Computed values

Compound & Space group & System & experiment & Method & Remark & Result \\
\hline
B6AsSb5 & P3m1 & - & - & PET-OMat-S (machine-learned potential) & - & atomic volume 18 Å^3/atom \\
Ni3Pd intermetallic & P-3m1 & - & - & PET-OMat-S (machine-learned potential) & - & Hill-averaged shear modulus GH 61.61 GPa; polycrystalline Young's modulus (Hill) 166.6 GPa; c11 291.2 GPa; c12 154.1 GPa; c13 123.7 GPa; c33 305.6 GPa \\
sodium niobium vanadium oxide NaNbV2O8 & Pmmn & - & - & PBE+U & - & magnetic moment 0.0 μB/atom \\
PtPb4C4Sn & P3m1 & - & - & PET-OMat-S (machine-learned potential) & without LO-TO splitting & highest phonon wavenumber at q = 0 (without LO–TO splitting) 527 cm-1 \\
aluminum scandium gallium nitride AlSc2Ga3N6 & P3m1 & - & - & PBEsol & - & crystallographic density Dx 5.768 g/cm3; mean NN distance 2.124 Å; unit-cell edge length a 3.045 Å; cell parameter along the c axis 14.70 Å; mean bond length between the Al site and its 6 nearest neighbours 2.090 Å \\
tin tungsten oxide Sn3WO8 & P2 & - & - & PBE & - & atomic volume 13 Å^3/atom \\
Ge2Si2TaTi3 & Pmmm & - & - & optB88-vdW & - & calculated bandgap energy 0.0 eV \\
tetragonal Ru2Si3 & P-4c2 & (001)-plane biaxial strain: +1.5% & unstrained Ru2Si3 (orthorhombic, Pbcn): hole mass 7.5 m_e (derived from temperature dependence of transport, Hall mobility and Seebeck) & PBEsol & doubtful: the gap is so narrow that the bands may be inverted & hole effective mass mh* harmonically averaged over directions 0.418 m0 \\